Simulation summary

When TiMoSi4(110) in C2/m (10.1 Å film) is calculated with PBEsol, the density of states within about 0.2 eV of the Fermi level is 0.479 states/eV per atom.

When MgBeSnPbAs4 in I-4 is calculated with r²SCAN, the bulk modulus is 57 GPa.

When the (100) surface of ZrTiAs in I4/mmm (5.6 Å film) is calculated with r²SCAN, the work function is 3.73 eV.

We ran r²SCAN on Pt-site Al (Al_Pt) in BaPt in P63/mmc (12.5% Al) and found that its theoretical gap between filled and empty levels is 0.000 eV.

When a neutral vacant Mg site (Vac_Mg) (next to 3 Au, 5 Ca and 4 Mg) in Ca2Mg3Au2Ga in Cm (48-atom cell) is calculated with HSEsol, the density of states within about 0.4 eV of the Fermi level is 0.408 states/eV per atom.

We ran MACE-MPA-0 (machine-learned potential) on Al2B3P4As in R3m and found that its volume is 15.4 Å³ per atom.

When a slab model of the (001) surface of MgV5Ru6 (about 13 Å thick ({110} on the underlying cubic axes), with Os for the outermost Ru) is calculated with vdW-DF3-opt1, the density of states within about 0.2 eV of the Fermi level is 0.837 states/eV per atom.

When Sb-site Bi (Bi_Sb) in Y4SiSb2 in I-42d (1 in 8) is calculated with r²SCAN, the density of states within about 0.4 eV of the Fermi level is 0.767 states/eV per atom.

We ran r²SCAN on Ag2AlAsS4 in P1 and found that its lattice constant a is 5.032 Å, its lattice constant b is 6.240 Å and its lattice constant c is 6.415 Å.

We ran DD-r2SCANH on Si-site Ge (Ge_Si) in Ba2SiO4 in P21/m (1 in 8) and found that its theoretical widest gap near the Fermi level is 7.676 eV and its theoretical gap between filled and empty levels is 7.676 eV.

We ran mTASK on a neutral Al-on-Pt antisite defect (Al_Pt) in BaPtAl6 in P4/mmm (32-atom cell) and found that its density of states within about 0.4 eV of the Fermi level is 0.216 states/eV per atom.

We ran r²SCAN on ZnGaAsS(11-20) in R3m (9.8 Å film) and found that its electron affinity is 3.68 eV.